Calculated properties

At the r2SCAN+rVV10 level, Si-alloyed polar Pca2₁ Hf<sub>0.5</sub>Zr<sub>0.5</sub>O<sub>2</sub> with Si on 6.25% of cation sites (clamped to the polar phase's (001) plane at -2% biaxial strain, in its own lowest orientation, one quasi-random Hf15Zr15Si2O64 cell) (remark: not checked against measurements) shows a smallest pseudocubic lattice constant of 4.922 Å, an intermediate axis length of the pseudocubic unit cell of 5.096 Å and a longest pseudocubic lattice parameter of 5.188 Å. At the r2SCAN+rVV10 level, a shorted capacitor of polar (Pca21) Hf0.5Zr0.5O2 (001) between Ti-ended TiN(111) electrodes (8 cation planes thick, ordered alloy, rock-salt TiN strained to fit the film, abrupt single-domain model, polarization counted from cubic fluorite, with 1/2 F added for each outermost cation at its top interface, polarized away from the top interface) (remark: not checked against measurements) shows a P<sub>z</sub>(film center)/P<sub>z</sub>(bulk) of 97 %. According to B2GP-PLYP-D3(BJ)//ωB97X-D3(BJ), Cl atom elimination from HfCl<sub>2</sub> upon gas-phase electron capture to leave the HfCl⁻ anion (remark: not checked against measurements; spin-contaminated) has a 0 K thermochemical threshold energy of 4.88 eV. According to CCSD(T)//PBE0-D3(BJ), the gas-phase reaction GaCl2(OMe) → GaHCl2 + HCHO (remark: not checked against measurements) has a ΔrH(298 K) of 127.0 kJ mol⁻¹. At the r2SCAN+rVV10 level, an interstitial atom of H sitting inside the free-standing InSe monolayer (remark: one charge is never the lowest in HSE06 (negative U); such values missed their lab check) shows a (+1/0) defect level above the top of the valence band of 1.47 eV, a (+1/0) defect level below the bottom of the conduction band of 0.60 eV, a vacuum-aligned ε(+1/0) of -4.80 eV, a (0/−1) defect level above the top of the valence band of 1.17 eV, a (0/−1) defect level below the bottom of the conduction band of 0.90 eV and a vacuum-aligned ε(0/-1) of -5.10 eV. According to r2SCAN+rVV10, a C atom (bonded to 3 H and C) of intact adsorbed HexSH on dried a-SiO<sub>2</sub> slab with a free OH coverage of 1.4 nm⁻² and strained Si exposed at the surface (coverage 0.69 per nm²) (remark: one small patch, and a learned potential made the glass; the surface is metastable, as it has a lower form) has a r(C-H) of 1.09 Å, a d(C–C) of 1.52 Å and a z − z(top heavy atom of the adsorbate-free surface) of -0.5 Å. At the PBEsol on r2SCAN+rVV10 geometries level, a t-HfO<sub>2</sub> (110) slab in vacuum (P42/nmc, 6 cation layers) (indexed on a 3.6 × 3.6 × 5.2 Å cell, with 1 H2O taken up on each face per 26 Å² cell) (remark: the same calculation in r2SCAN+rVV10 missed its lab check; it may have no barrier to the lower form; only metastable) shows a surface energy (mean of both faces, relative to the crystal and free H2O at 0 K) of 0.72 J/m². At the transition-state theory on optB88-vdW//r2SCAN+rVV10 (no better than guessing on published processes) level, the initial uptake of Mo(CO)6 after the inhibitor 1-hexyne (100 Pa; a full layer wherever it stays) on bare Mo(110) versus amorphous Si3N4 with 4.3 NH2 and 4.3 NH per nm² (precursor at 10 Pa) (remark: r2SCAN+rVV10 missed its lab check on sticking probabilities; first steps on ideal surfaces, not a film's selectivity; one patch of a glass that a learned potential made; the slab has a lower form; this approach missed its lab check on selectivity; uptake on Mo(110) may be too low) shows a log10 of the relative uptake rate on Mo(110) versus Si<sub>3</sub>N<sub>4</sub> at 150 °C of -58.1, a log10 of the relative uptake rate on Mo(110) versus Si<sub>3</sub>N<sub>4</sub> at 250 °C of -47.6 and a log10 of the relative uptake rate on Mo(110) versus Si<sub>3</sub>N<sub>4</sub> at 350 °C of -40.5.